Calculated properties

formula	symmetry	system	theory	total spin moment ms of the cell [Bohr magnetons]	maximum site-projected spin moment [Bohr magnetons]
trigonal MgH6Cu3O6Cl2	P-3m1, trigonal	neutral point defect Mg_Cu, simulation box of 36 atoms	DFT (r2SCAN)	5	0.703
orthorhombic ZnSnSiO5	Amm2, orthorhombic	neutral point defect Zn_Sn, simulation box of 48 atoms	DFT (PBEsol)	2	0.408